When rhombohedral HgAsP (R3m, rhombohedral) is calculated with DFT (PBEsol), the shear modulus (Hill average) is 13.14 GPa, the Young's modulus (Hill average) is 34.00 GPa, the elastic constant C11 is 92.15 GPa, the elastic constant C12 is 22.17 GPa, the elastic constant C13 is 14.50 GPa and the elastic constant C33 is 21.73 GPa. We ran DFT (PBEsol) on monoclinic Al2B4As3PSb2 (Cm, monoclinic) and found that its energy of formation is 0.1 eV per atom. When orthorhombic Hg4Br3Cl3I2 (Fmm2, orthorhombic) is calculated with PET-OMAD-S+D3(BJ) (machine-learned potential) (remark: doubtful: the cell and its end members may not have kept one structure), the energy of mixing from Hg2Br3I and Hg2Cl3I in the Pmm2 structure is 4.937 meV/atom. When orthorhombic Sc3Ir2Cu (Cmmm, orthorhombic) is calculated with r²SCAN+rVV10, the energy of formation is -0.9 eV per atom.